| compound | symmetry | case | functional | frequency below which heat is carried in 100 nm grains (50%) [cm-1] | frequency below which heat is carried in 100 nm grains (90%) [cm-1] |
|---|---|---|---|---|---|
| α-SrCN2 | - | at 300 K | r²SCAN | 79 | 152 |
| barium lanthanum zinc sulfide BaLa2ZnS5 | I4/mcm, no. 140 | at 600 K | r²SCAN | 45 | 151 |